First-principles data

crystal & system & method & remark & island binding energy per atom with respect to well-separated adatoms (> 0 if bound) [eV] & adatom detachment energy (one atom, final state an isolated adatom) [eV] & energy required to break up into separate 4- and 2-atom clusters on the surface [eV] & energy required to break up into separate 3- and 3-atom clusters on the surface [eV] \\
\hline
a 6-atom W cluster on Si(111), with one CH3 on each top Si atom & lowest form found, unreacted with the surface & r2SCAN+rVV10 & this method missed its lab check; rests on an intact structure that is metastable against reacting with the surface & 4.18 & 5.86 & 8.04 & 8.90 \\